According to r²SCAN, a (112) slab of Zr2Si3 (I-4m2, tetragonal) has a surface formation energy of 1.7 J m-2.
According to PBEsol+U, on the structure from r2SCAN, Ruddlesden-Popper Mn2Sr3O7 has an optical permittivity ε_opt of 7.39.